First-principles data

## short-circuited Pt(111)/wurtzite Al0.67Sc0.33N(0001)/Pt(111) capacitor, 8 cation planes thick, ordered alloy with zigzag chains of the rarer cation, fcc Pt strained to fit the film, single domain, with 1/3 F added for each outermost cation at its top interface, polarized toward the top interface
LDA on r2SCAN+rVV10 geometries results
remark: not checked against measurements; includes any change in the interface's reconstruction
energy change from the stoichiometric interface (relative to F2 at 0 K, uncorrected): -3.08 eV per F added

## a shorted capacitor of polar (Pca21) Hf0.5Zr0.5O2 (001) between Si-ended CoSi2(001) electrodes, 8 cation planes thick, ordered alloy, fluorite-type CoSi2 strained to fit the film, abrupt single-domain model, polarization counted from cubic fluorite, with 1/2 F added for each outermost cation at its top interface, polarized away from the top interface
LDA on r2SCAN+rVV10 geometries results
remark: not checked against measurements; the electrode is strained by up to 5.1%; an electrode reconstructed; includes any change in the interface's reconstruction
energy change from the stoichiometric interface (relative to F2 at 0 K, uncorrected): -4.43 eV per F added